* Fe at the Σ5 (310)[001] symmetric tilt grain boundary in fcc Cu, one solute atom per 0.81 nm²: GGA-PBEsol (remark: the same calculation in r2SCAN missed its lab check) solute segregation energy to the lowest-energy site from a substitutional site in bulk Cu (negative if bound) -0.11 eV